First-principles data

Calculations on a (1 1 0)-oriented surface of orthorhombic PtAu3 (space group Pmmm) (9.3 Å film) with r2SCAN yield a density of states within about 0.2 eV of the Fermi level of 0.397 states/eV per atom. Calculations on a (1 1 0)-oriented surface of tetragonal Zr3In2Al (space group P4/mmm) (8.7 Å film) with BEEF-vdW yield a density of states within about 0.2 eV of the Fermi level of 1.038 states/eV per atom. With PBEsol, we obtain for a (1 0 0)-oriented surface of tetragonal Ti3MoC4 (space group I4/mmm) (4.3 Å film) a density of states within about 0.2 eV of the Fermi level of 0.416 states/eV per atom. With r2SCAN, we obtain for a (1 1 0)-oriented surface of tetragonal AgZn4 (space group I4/m) (8.7 Å film) (remark: doubtful) a density of states within about 0.2 eV of the Fermi level of 0.266 states/eV per atom. Calculations on tetragonal MgCe2Cu2 (space group P4/mbm) with HSE06 yield a density of states within about 0.2 eV of the Fermi level of 0.645 states/eV per atom, a spin polarisation near the Fermi level of -5.35 % and a largest spin moment on one atom of 1.011 μB. With HSE06, we obtain for the (110) surface of CuTeSe (space group P213) (8.9 Å film) a density of states within about 0.2 eV of the Fermi level of 0.366 states/eV per atom. With HSEsol, we obtain for tetragonal Ag8Sb (space group I4/mmm) a density of states within about 0.2 eV of the Fermi level of 0.230 states/eV per atom. With PBEsol, we obtain for a (1 0 0)-oriented surface of tetragonal NiAu2In (space group I4/mmm) (8.1 Å film) (remark: doubtful) a density of states within about 0.2 eV of the Fermi level of 0.559 states/eV per atom. Calculations on a (1 1 0)-oriented surface of tetragonal Ti5Se4 (space group I4/m) (20.3 Å film) with r2SCAN+SOC yield a density of states within about 0.2 eV of the Fermi level of 0.670 states/eV per atom. With HSE06, we obtain for Y3InS (space group Cmcm) a density of states within about 0.2 eV of the Fermi level of 0.636 states/eV per atom. Calculations on a (11-20)-oriented surface of rhombohedral TaMoN (space group R3m) (7.4 Å film) with rev-vdW-DF2 yield a density of states within about 0.2 eV of the Fermi level of 0.629 states/eV per atom. Calculations on the (010) surface of Ba6NO3F2 (space group C2/m) (17.6 Å film) with vdW-DF-C09 yield a density of states within about 0.2 eV of the Fermi level of 0.252 states/eV per atom. Calculations on a 2D slab of orthorhombic NbWSSe3 (space group Pmn21) (3 layers) with r2SCAN yield a density of states within about 0.2 eV of the Fermi level of 0.411 states/eV per atom. Calculations on orthorhombic TiW3N4 (space group Imm2) with r2SCAN yield a density of states within about 0.2 eV of the Fermi level of 0.382 states/eV per atom. With r2SCAN+SOC, we obtain for a (1 1 1)-oriented surface of cubic Hf3Si (space group Pm-3m) (4.9 Å film) a density of states within about 0.2 eV of the Fermi level of 1.395 states/eV per atom. Calculations on tetragonal La3Zn2 (space group I4/mmm) with r2SCAN+SOC yield a density of states within about 0.2 eV of the Fermi level of 0.974 states/eV per atom. Calculations on a (1 0 0)-oriented surface of tetragonal LaAu2Zn2 (space group I4/mmm) (8.2 Å film) with r2SCAN yield a density of states within about 0.2 eV of the Fermi level of 0.549 states/eV per atom. Calculations on CsCl-type BeCu with r2SCAN+D4 yield a density of states within about 0.2 eV of the Fermi level of 0.232 states/eV per atom and a mean Fermi velocity of 11.82 10⁵ m/s. Calculations on a 2D slab of trigonal TaNbCSe2 (space group P3m1) (3 layers) with rev-vdW-DF2 yield a density of states within about 0.2 eV of the Fermi level of 0.225 states/eV per atom. Calculations on SrAu4ZnIn (space group I-4m2) with HSE06 yield a density of states within about 0.2 eV of the Fermi level of 0.330 states/eV per atom. With r2SCAN, we obtain for the (001) surface of Ca4Sn2N (space group I41/amd) (14.3 Å film) a density of states within about 0.2 eV of the Fermi level of 0.683 states/eV per atom. With PBEsol, we obtain for a (0 0 1)-oriented surface of tetragonal UBiTe (space group P4/nmm) (8.9 Å film) a density of states within about 0.2 eV of the Fermi level of 2.573 states/eV per atom, a spin polarisation near the Fermi level of 90.63 % and a largest spin moment on one atom of 2.468 μB. Calculations on a (10-11)-oriented surface of rhombohedral Pt6Ga8Si (space group R-3) (11.7 Å film) with r2SCAN yield a density of states within about 0.2 eV of the Fermi level of 0.281 states/eV per atom. With r2SCAN+rVV10+SOC, we obtain for tetragonal V3Rh2Pt (space group P4/mmm) a density of states within about 0.2 eV of the Fermi level of 0.946 states/eV per atom.